First-principles data

Task: estimate the HSE result for Tl₄HgCd₃Cl₄ (I4̄2m).
Answer: calculated band gap Eg 0.00 eV

Q: What does HSE give for SnZnF₆ (R3̄)?
A: The calculated band gap Eg is 4.14 eV.

Q: What does r2SCAN+rVV10 give for Pb₃SiO₈ (Immm)?
A: The calculated band gap Eg is 0.00 eV.

Task: estimate the HSE result for W2MoSi6 (C222).
Answer: calculated band gap Eg 0.32 eV

Task: estimate the r²SCAN result for ScMnRuSi2 (I-4m2).
Answer: calculated band gap Eg 0.00 eV

Task: estimate the HISS result for Ag2CdPbS2Se2 (Fmm2) (remark: doubtful).
Answer: calculated band gap Eg 0.65 eV

Task: estimate the r²SCAN result for InZr₄SiC₂ (P6̄m2).
Answer: calculated band gap Eg 0.00 eV

Task: estimate the HSEsol result for AlGaAs₂ (I4̄2d) (fixed GaAlP₂ cell).
Answer: calculated band gap Eg 1.80 eV

Q: What does GGA-PBEsol give for AlCaBa₂ (P4mm)?
A: The calculated band gap Eg is 0.00 eV.

Q: What does HSE give for AlBP2 (P-4m2)?
A: The calculated band gap Eg is 1.43 eV.

Q: What does HSE give for TaCo2B2 (I4/mmm) (-2.25% biaxial strain in the (110) plane)?
A: The calculated band gap Eg is 0.00 eV.

Task: estimate the HSE result for La2InSn (P4/mmm).
Answer: calculated band gap Eg 0.00 eV

Task: estimate the HSE result for α-SnSe (Pnma) (applied [010]–[100] shear of +6.75%).
Answer: calculated band gap Eg 1.03 eV
Experimentally, unstrained SnSe (orthorhombic, Pnma) has a band gap of 0.9 eV.

Task: estimate the HISS result for ZnSn₃Ca₂ (P1).
Answer: calculated band gap Eg 0.00 eV

Q: What does vdW-DF2 give for Pt₂Mo₂Ti₃Hf (I4mm) (+2.4% biaxial strain parallel to (110))?
A: The calculated band gap Eg is 0.00 eV.

Task: estimate the GW (G₀W₀@r2SCAN) result for Pt₃Ti₂ZrGeSi₂ (Cm).
Answer: calculated band gap Eg 1.53 eV

Q: What does HSE give for c-BN (uniaxial strain ε = +2% along [001])?
A: The calculated band gap Eg is 5.71 eV.
In experiments on unstrained BN (zincblende, F-43m), the band gap is 6.4 eV (300 K, indirect).

Q: What does HSE give for Ca₂NI (P6₃/mmc) (external pressure of 1.5 GPa)?
A: The calculated band gap Eg is 3.40 eV.

Task: estimate the rSCAN result for Cs₃ClBr₂ (P3̄m1).
Answer: calculated band gap Eg 4.93 eV

Q: What does r²SCAN give for La₂Si₂Te (R3̄m)?
A: The calculated band gap Eg is 0.00 eV.

Q: What does GGA-PBEsol give for CaNa₂Cl₄ (Cmmm)?
A: The calculated band gap Eg is 5.26 eV.

Task: estimate the TASK result for Zn₂BeMgTe₄ (R3m) ((101̄0) biaxial strain, ε∥ = -2.4%, ε⊥ = 0).
Answer: calculated band gap Eg 3.09 eV

Task: estimate the rev-vdW-DF2 result for In₂MgSe₄ (I4̄2m) (-0.8% biaxial strain parallel to (110)).
Answer: calculated band gap Eg 0.97 eV

Task: estimate the M05 result for ThNBr (P4/nmm) (-1% biaxial strain parallel to (001)).
Answer: calculated band gap Eg 4.85 eV